silicon [Fd3̄m, cubic], (111) cleavage with Ga replacing Si atoms at the fracture plane, gallium sheet concentration 1.95/nm², equivalent to 1 in every 4 primitive planar cells, neutral supercell, split at an interlayer distance of 2.36 Å by r2SCAN meta-GGA → traction (at a rigid opening of 2.2 Å) 2.46 GPa